Simulation summary

rutile TiO2, (110) film strained 25% of the way to the lattice of WO2, space group Imma, the ideal rutile cell's axes a ≤ b, single domain at 0 K and fixed strain by DFT-PBEsol (remark: the same calculation in r2SCAN+rVV10 missed its lab check; undoped rutile TiO2 comes out much too soft) => out-of-plane dielectric constant between fields of ±1 MV/cm 146, P_ind normal to the film (E = 1 MV/cm) 12.88 μC cm⁻², stored energy density at an out-of-plane field of 1 MV/cm 5.94 J/cm³
Al-substituted rutile TiO₂ (8-f.u. supercell, 2 Al_Ti, 1 oxygen vacancy), lowest arrangement found, (110) film strained 50% of the way to the lattice of MoO2, space group Cm, the ideal rutile cell's axes a ≤ b, single domain at 0 K and fixed strain by DFT-PBEsol (remark: the same calculation in r2SCAN+rVV10 missed its lab check; the cell is polar, so this may be a frozen ferroelectric's response; undoped rutile TiO2 comes out much too soft) => out-of-plane dielectric constant between fields of ±1 MV/cm 34.8, field-induced polarization perpendicular to the film at 1 MV/cm, for the stiffer field polarity 2.64 μC cm⁻², energy density ∫E dP on charging to 1 MV/cm in the stiffer of the two out-of-plane directions 1.28 J/cm³
coherent, periodic multilayer of rock-salt-type MgO and BeO with layers parallel to (001), 4 and 2 cation planes in turn, stress-free, space group Pmn21, pseudocubic axes a ≤ b, single domain at 0 K and fixed strain by r2SCAN+rVV10 with PBEsol's Born charges and ε∞ (remark: not checked against measurements; the rock-salt cell is probably only metastable; r2SCAN+rVV10 misses the rise in permittivity seen in real (Be,Mg)O films) => k value normal to the layers between fields of ±1 MV/cm 12.0, electric-field-induced polarisation along the stacking direction at 1 MV/cm 0.97 μC cm⁻², energy storage density (ESD) for a cross-plane field of 1 MV/cm 0.49 J/cm³
Al-substituted rutile TiO₂ (8-f.u. supercell, 2 Al_Ti, 1 oxygen vacancy), most energetically favorable configuration examined, (110) film with -1% biaxial misfit strain, symmetry Cm, ideal rutile parent-cell axes a ≤ b, constant-strain monodomain response at 0 K by r2SCAN+rVV10 with PBEsol's Born charges and ε∞ (remark: this method missed its lab check; undoped rutile TiO2 comes out much too soft) => out-of-plane dielectric constant between fields of ±1 MV/cm 27.4, field-induced polarization perpendicular to the film at 1 MV/cm, for the stiffer field polarity 2.23 μC cm⁻², energy density ∫E dP on charging to 1 MV/cm in the stiffer of the two out-of-plane directions 1.10 J/cm³
coherent, periodic multilayer of rock-salt-type MgO and BeO with layers parallel to (001), 5 and 1 cation planes in turn, stress-free, space group P21, pseudocubic axes a ≤ b, single domain at 0 K and fixed strain by DFT-PBEsol (remark: not checked against measurements; functionals give different space groups; r2SCAN+rVV10 misses the rise in permittivity seen in real (Be,Mg)O films) => k value normal to the layers between fields of ±1 MV/cm 15.1, electric-field-induced polarisation along the stacking direction at 1 MV/cm 1.25 μC cm⁻², energy storage density (ESD) for a cross-plane field of 1 MV/cm 0.63 J/cm³
coherent periodic TiO₂/SnO₂ multilayer in the anatase structure with (001)-oriented layers, 3 and 1 cation planes in turn, stress-free, space group P-4m2, the ideal anatase cell's axes a ≤ b, single domain at 0 K and fixed strain by DFT (LDA) (remark: the same calculation in r2SCAN+rVV10 missed its lab check) => k value normal to the layers between fields of ±1 MV/cm 17.9, electric-field-induced polarisation along the stacking direction at 1 MV/cm 1.49 μC cm⁻², energy storage density (ESD) for a cross-plane field of 1 MV/cm 0.75 J/cm³
rutile TiO₂, (001) film clamped to the lattice of RhO2, space group P42/mnm, the ideal rutile cell's axes a ≤ b, single domain at 0 K and fixed strain by DFT (LDA) (remark: the same calculation in r2SCAN+rVV10 missed its lab check; undoped rutile TiO2 comes out much too soft) => out-of-plane dielectric constant between fields of ±1 MV/cm 193, P_ind normal to the film (E = 1 MV/cm) 16.97 μC cm⁻², stored energy density at an out-of-plane field of 1 MV/cm 8.20 J/cm³
anatase TiO2, (001) film at -1% biaxial strain, space group I41/amd, the ideal anatase cell's axes a ≤ b, single domain at 0 K and fixed strain by DFT (LDA) (remark: the same calculation in r2SCAN+rVV10 missed its lab check) => out-of-plane dielectric constant between fields of ±1 MV/cm 27.4, P_ind normal to the film (E = 1 MV/cm) 2.34 μC cm⁻², stored energy density at an out-of-plane field of 1 MV/cm 1.17 J/cm³
rutile TiO2, (101) film clamped to the lattice of RuO2, space group P21/c, the ideal rutile cell's axes, single domain at 0 K and fixed strain by r2SCAN+rVV10 with PBEsol's Born charges and ε∞ (remark: this method missed its lab check; undoped rutile TiO2 comes out much too soft) => out-of-plane dielectric constant between fields of ±1 MV/cm 249, P_ind normal to the film (E = 1 MV/cm) 21.92 μC cm⁻², stored energy density at an out-of-plane field of 1 MV/cm 9.76 J/cm³
perovskite (SrTiO₃)_4 containing 1 Ti-site Y and 1 O-site F, lowest-energy configuration found, zero stress, space group P1, pseudocubic axes a ≤ b ≤ c, single-domain response at 0 K and constant strain by DFT-PBEsol (remark: the same calculation in r2SCAN+rVV10 missed its lab check; the field probably drives it into or near another form; the cell is polar, so this may be a frozen ferroelectric's response; omits the quantum motion that keeps real SrTiO3 non-polar) => large-signal permittivity along a over ±1 MV/cm 106, ΔP_a at E = 1 MV/cm (stiffer polarity) 5.20 μC cm⁻², stored energy density ∫E dP from 0 to 1 MV/cm along a, in the stiffer sense 2.36 J/cm³, change in a-axis polarization from 0 to 1 MV/cm for the field polarity with the larger response 13.47 μC cm⁻², dielectric energy density under 1 MV/cm applied in the more polarizable sense along a 6.91 J/cm³
rutile TiO2 with 1 S for O in 8 formula units, stress-free, space group Cm, the ideal rutile cell's axes a ≤ b, single domain at 0 K and fixed strain by DFT-PBEsol (remark: the same calculation in r2SCAN+rVV10 missed its lab check; the cell is polar, so this may be a frozen ferroelectric's response; undoped rutile TiO2 comes out much too soft) => effective dielectric constant along the c axis over a ±1 MV/cm field range 96.1, induced polarisation along the c axis at 1 MV/cm 8.42 μC cm⁻², ESD at 1 MV/cm along c 4.22 J/cm³
rutile TiO2 with 1 Sn for Ti in 8 formula units, (101) film clamped to the lattice of MoO2, space group P1, the ideal rutile cell's axes, single domain at 0 K and fixed strain by DFT (LDA) (remark: the same calculation in r2SCAN+rVV10 missed its lab check; for one orientation of the dopants; the cell is polar, so this may be a frozen ferroelectric's response; undoped rutile TiO2 comes out much too soft) => out-of-plane dielectric constant between fields of ±1 MV/cm 132, field-induced polarization perpendicular to the film at 1 MV/cm, for the stiffer field polarity 10.44 μC cm⁻², energy density ∫E dP on charging to 1 MV/cm in the stiffer of the two out-of-plane directions 5.15 J/cm³
Sc/Sb co-substituted anatase TiO₂ with 1 Sc and 1 Sb on the Ti sublattice per 8 f.u., most stable configuration found, fully relaxed cell, monoclinic Cm, parent anatase axes with a ≤ b, monodomain, constant strain, T = 0 K by r2SCAN+rVV10 with PBEsol's Born charges and ε∞ (remark: this method missed its lab check; the cell is polar, so this may be a frozen ferroelectric's response) => large-signal permittivity along a over ±1 MV/cm 72.7, electric-field-induced polarisation in the a direction at 1 MV/cm 6.35 μC cm⁻², energy stored per unit volume at 1 MV/cm in the a direction 2.49 J/cm³
La/P co-substituted anatase TiO₂ with 1 La and 1 P on the Ti sublattice per 8 f.u., most stable of the configurations tested, unstressed P1 structure, axes as in ideal anatase with a ≤ b, single-domain constant-strain values at 0 K by DFT (LDA) (remark: the same calculation in r2SCAN+rVV10 missed its lab check; the anatase cell is probably only metastable; the anatase cell is partly reconstructed) => large-signal ε_r (E ∥ b, ±1 MV/cm) 25.9, polarization change ΔP along b under a field of 1 MV/cm applied in the stiffer sense 2.16 μC cm⁻², stored energy density at 1 MV/cm along the b axis for the stiffer field polarity 1.06 J/cm³, electric-field-induced polarisation under 1 MV/cm in the more polarisable sense of the b axis 2.26 μC cm⁻², stored energy density at 1 MV/cm along the b axis for the softer field polarity 1.14 J/cm³
anatase TiO2 with 1 Zr for Ti in 8 formula units, (001) film at 0% biaxial strain, space group P-42m, the ideal anatase cell's axes a ≤ b, single domain at 0 K and fixed strain by DFT (LDA) (remark: the same calculation in r2SCAN+rVV10 missed its lab check) => out-of-plane dielectric constant between fields of ±1 MV/cm 25.1, P_ind normal to the film (E = 1 MV/cm) 2.13 μC cm⁻², stored energy density at an out-of-plane field of 1 MV/cm 1.06 J/cm³
coherent rutile TiO₂/GeO₂ multilayer with periodic (001) stacking, cation planes per layer: 2/1, stress-free, SG P21/c, axes: ideal rutile with a ≤ b, single domain, const. strain, T = 0 K by DFT-PBEsol (remark: the same calculation in r2SCAN+rVV10 missed its lab check; undoped rutile TiO2 comes out much too soft) => k value normal to the layers between fields of ±1 MV/cm 54.0, electric-field-induced polarisation along the stacking direction at 1 MV/cm 4.69 μC cm⁻², energy storage density (ESD) for a cross-plane field of 1 MV/cm 2.33 J/cm³
coherent rutile TiO₂/SiO₂ multilayer with periodic (110) stacking, 2 and 1 cation planes in turn, stress-free, space group Cmcm, the ideal rutile cell's axes a ≤ b, single domain at 0 K and fixed strain by r2SCAN+rVV10 with PBEsol's Born charges and ε∞ (remark: this method missed its lab check; functionals give different space groups; one mode may be slightly unstable; undoped rutile TiO2 comes out much too soft) => k value normal to the layers between fields of ±1 MV/cm 34.0, electric-field-induced polarisation along the stacking direction at 1 MV/cm 2.92 μC cm⁻², energy storage density (ESD) for a cross-plane field of 1 MV/cm 1.46 J/cm³
perovskite SrTiO3, (001) film at -1% biaxial strain, space group I4cm, pseudocubic axes a ≤ b, single domain at 0 K and fixed strain by DFT (LDA) (remark: the same calculation in r2SCAN+rVV10 missed its lab check; functionals disagree on how polar it is; seems to include a switch that may be irreversible; the cell is polar, so this may be a frozen ferroelectric's response; omits the quantum motion that keeps real SrTiO3 non-polar) => out-of-plane dielectric constant between fields of ±1 MV/cm 223, field-induced polarization perpendicular to the film at 1 MV/cm, for the stiffer field polarity 13.24 μC cm⁻², energy density ∫E dP on charging to 1 MV/cm in the stiffer of the two out-of-plane directions 4.81 J/cm³
Ba₃Hf₂O₇ member of the Ruddlesden-Popper homologous series, monodomain epitaxial (001) film, misfit strain 0%, I4/mmm symmetry, a ≤ b in the ideal RP setting, at 0 K and constant strain by DFT (LDA) (remark: not checked against measurements) => out-of-plane dielectric constant between fields of ±1 MV/cm 22.4, P_ind normal to the film (E = 1 MV/cm) 1.89 μC cm⁻², stored energy density at an out-of-plane field of 1 MV/cm 0.94 J/cm³
rutile TiO2 with 1 Ge for Ti in 8 formula units, (101) film clamped to the lattice of RuO2, space group P-1, the ideal rutile cell's axes, single domain at 0 K and fixed strain by DFT (LDA) (remark: the same calculation in r2SCAN+rVV10 missed its lab check; undoped rutile TiO2 comes out much too soft) => out-of-plane dielectric constant between fields of ±1 MV/cm 162, P_ind normal to the film (E = 1 MV/cm) 14.26 μC cm⁻², stored energy density at an out-of-plane field of 1 MV/cm 6.98 J/cm³
perovskite SrTiO3 with 4 Ba for Sr in 8 formula units, one quasi-random cell, (110) film at +2% biaxial strain, space group Cc, pseudocubic axes a ≤ b, single domain at 0 K and fixed strain by DFT-PBEsol (remark: the same calculation in r2SCAN+rVV10 missed its lab check; for one orientation of the dopants; the cell is polar, so this may be a frozen ferroelectric's response; omits the quantum motion that keeps real SrTiO3 non-polar) => out-of-plane dielectric constant between fields of ±1 MV/cm 88.8, P_ind normal to the film (E = 1 MV/cm) 7.78 μC cm⁻², stored energy density at an out-of-plane field of 1 MV/cm 4.23 J/cm³
rutile TiO2 with 1 La for Ti and 1 F for O in 8 formula units, lowest arrangement found, stress-free, space group P1, the ideal rutile cell's axes a ≤ b, single domain at 0 K and fixed strain by DFT-PBEsol (remark: the same calculation in r2SCAN+rVV10 missed its lab check; the rutile cell is partly reconstructed; the cell is polar, so this may be a frozen ferroelectric's response; undoped rutile TiO2 comes out much too soft) => effective dielectric constant along the c axis over a ±1 MV/cm field range 48.3, field-induced polarization at 1 MV/cm along c (stiffer field polarity) 4.15 μC cm⁻², energy-storage density W at E = 1 MV/cm (E ∥ c, stiffer polarity) 2.07 J/cm³, change in c-axis polarization on applying 1 MV/cm along c with the softer polarity 4.23 μC cm⁻², c-axis energy storage density (ESD) at 1 MV/cm for the softer polarity 2.12 J/cm³
Ga/Ta co-substituted anatase TiO₂ with 4 Ga and 4 Ta on the Ti sublattice per 8 f.u., lowest-energy arrangement identified, zero stress, space group P2/c, ideal anatase setting with a ≤ b, monodomain, clamped (constant-strain) response at 0 K by r2SCAN+rVV10 with PBEsol's Born charges and ε∞ (remark: this method missed its lab check) => large-signal ε_r (E ∥ b, ±1 MV/cm) 14.4, electric-field-induced polarisation in the b direction under 1 MV/cm 1.19 μC cm⁻², energy storage density at 1 MV/cm along b 0.59 J/cm³
La/Mo co-substituted anatase TiO₂ with 2 La and 1 Mo on the Ti sublattice per 8 f.u., most stable of the configurations tested, unstressed P1 structure, axes as in ideal anatase with a ≤ b, single-domain constant-strain values at 0 K by DFT (LDA) (remark: the same calculation in r2SCAN+rVV10 missed its lab check; the anatase cell is probably only metastable; the anatase cell is partly reconstructed) => large-signal permittivity along a over ±1 MV/cm 37.0, ΔP_a at E = 1 MV/cm (stiffer polarity) 3.10 μC cm⁻², stored energy density ∫E dP from 0 to 1 MV/cm along a, in the stiffer sense 1.51 J/cm³, change in a-axis polarization from 0 to 1 MV/cm for the field polarity with the larger response 3.28 μC cm⁻², dielectric energy density under 1 MV/cm applied in the more polarizable sense along a 1.61 J/cm³